We ran r2SCAN meta-GGA on monoclinic RbLiNd$_2$Mo$_4$O$_{16}$ in No. 15 and found that its number of 4p electrons per rubidium atom in filled states is 6.0, its rubidium 4p band centre (filled states only, valence band top at zero) is -7.54 eV, its number of 5d electrons per neodymium atom in filled states is 1.1, its neodymium 5d band centre (filled states only, valence band top at zero) is -2.97 eV, its number of 4d electrons per molybdenum atom in filled states is 3.4 and its molybdenum 4d band centre (filled states only, valence band top at zero) is -3.78 eV. When Ni(IO3)2·2H2O in Pbca is calculated with r2SCAN+rVV10, the Néel temperature is 2.6 K, the mean-field transition temperature T$_{MF}$ is 4.0 K, the Weiss temperature is -4.0 K, the magnon bandwidth W is 1.0 meV, the max. magnon speed is 0.70 km/s and the velocity of the slowest spin waves is 0.30 km/s. In the lab, it shows a Néel temperature of 3.077 K (β, susceptibility at 60 kHz). In the lab, Ni(IO3)2(H2O)2 (phase not stated) shows a Curie-Weiss temperature of -5 K. We ran r2SCAN meta-GGA on monoclinic Sr$_2$Zn$_2$In in No. 15 and found that its size of the Zn NMR quadrupolar coupling C$_Q$ is 7.07 MHz, its Zn NQR frequency ν$_{NQR}$ (highest line) is 2.04 MHz, its V$_{zz}$(In) is -1.03 ×10²¹ V/m², its EFG asymmetry (In) is 0.00, its size of the In NMR quadrupolar coupling C$_Q$ is 19.2 MHz and its In NQR frequency ν$_{NQR}$ (highest line) is 3.20 MHz. We ran r2SCAN meta-GGA on orthorhombic NaEuAsS$_4$ in No. 40 and found that its number of 3p electrons per sulfur atom in filled states is 4.6 and its sulfur 3p band centre (filled states only, valence band top at zero) is -3.73 eV. When monoclinic C$_8$H$_{16}$CuF$_6$N$_4$O$_4$ in No. 15 is calculated with r2SCAN+rVV10, the shortest N–H bond length is 1.02 Å, the shortest H–C bond length is 1.09 Å, the shortest C–O bond length is 1.24 Å, the shortest C–F bond length is 1.34 Å and the shortest N–Cu bond length is 1.99 Å. We ran r2SCAN meta-GGA on orthorhombic Ni$_3$Pt in No. 63 and found that its d(log moment)/d(log volume) is 0.80 and its bulk modulus (K) is 210 GPa. When tetragonal Y$_2$Pd$_3$GaGe$_4$ in No. 115 is calculated with r2SCAN meta-GGA, the number of 4p electrons per gallium atom in filled states is 2.2, the centroid of the occupied Ga 4p PDOS (E$_F$ = 0) is -4.65 eV, the number of 4s electrons per germanium atom in filled states is 1.3, the centroid of the occupied Ge 4s PDOS (E$_F$ = 0) is -9.15 eV, the number of 4p electrons per germanium atom in filled states is 2.9 and the centroid of the occupied Ge 4p PDOS (E$_F$ = 0) is -3.66 eV. When Pt4GaAl3 in R3 is calculated with r2SCAN meta-GGA, the elastic stiffness C11 is 305 GPa, the elastic stiffness C12 is 149 GPa, the elastic stiffness C13 is 152 GPa, the elastic stiffness C33 is 308 GPa, the elastic stiffness C44 is 77.9 GPa and the elastic stiffness C14 is 3.4 GPa.